Calculated properties

Calculations on Cu2MnSnSSe3 (Cm) with SevenNet-0 (machine-learned potential) yield a ΔE_f of -0.37 eV per atom.
Calculations on Sc3Zn2Ga (P4/mmm) with HSE06 (remark: doubtful: it includes the strain energy of another functional's geometry) yield a ΔE_f of -0.49 eV per atom.
Calculations on Si2STeSe2 (Cm) with rVV10 yield a ΔE_f of -0.33 eV per atom.
Calculations on La4Au3Li (P4/mmm) with PBEsol yield a ΔE_f of -0.53 eV per atom.
Calculations on Rb4AuBr3 (Cmmm) with HSE06 yield a ΔE_f of -1.50 eV per atom.
Calculations on MgPd3Au2 (P-3m1) with HSE06 yield a ΔE_f of -0.49 eV per atom.
Calculations on BaCaAg2P2 (P-3m1) with LDA (remark: doubtful: it includes the strain energy of another functional's geometry) yield a ΔE_f of -0.78 eV per atom.
Calculations on Zn3NCl2I (Pm) with LDA (remark: doubtful: it includes the strain energy of another functional's geometry) yield a ΔE_f of -0.78 eV per atom.